Computed values

formula, symmetry, case, functional, remark, result
PrTa3O9, P21/m, -, "the study of doping limits (r2SCAN, against HSE06's band edges)", -, p-type doping limit above the valence-band top 1.05 eV; n-type doping limit below the conduction-band bottom -0.27 eV
NdCu4Ag(311), F-43m, -, r2SCAN+rVV10, -, surface energy 1.6 J/m2
La2OSe2, P2_1/c, element: H, HSE06 hybrid DFT, -, mean binding energy of H in the voids -0.52 eV; swelling on filling with H 3.5 %; calculated band gap once filled with H 2.94 eV
barium cobalt orthosilicate, P6_3, -, r2SCAN+U, -, bulk modulus 76 GPa
MgZnGe2P4(110), I-4, -, r2SCAN meta-GGA, -, surface energy 0.8 J/m2
LaGeBi(130), Cmcm, -, r2SCAN meta-GGA, "on (130), with the saddle 0.03 eV below the gas", barrier to splitting gaseous H2 in r2SCAN 0 eV
TbPd5Sb, P4/mmm, -, r2SCAN meta-GGA, -, density 10.69 g/cm³; energy above competing phases 3 meV/atom; states at Fermi level 0.24 per eV per atom
HfMoAl, Imma, -, r2SCAN meta-GGA, -, density 9.53 g/cm³; energy above competing phases 13 meV/atom; cohesive energy 5.54 eV/atom; states at Fermi level 0.71 per eV per atom